Calculated properties

[PET-MAD-S 1.6+D3(BJ) (machine-learned potential)] C10H4N4S4 [P21/c] (remark: without LO-TO splitting): highest optical phonon frequency at Γ = 3208 cm⁻¹
[TM] In4Sb [P-3m1], keeping the In4Bi lattice: mean density of states in a window of roughly ±0.2 eV centred on EF = 0.451 states/eV per atom
[mTASK] monoclinic benzene (C6H6) [P21/c] (remark: doubtful): hole eff. mass (directional harmonic avg.) = 3.526 m0
[BEEF-vdW] Ta4Ni [I4/m]: volume = 17.0 A^3/atom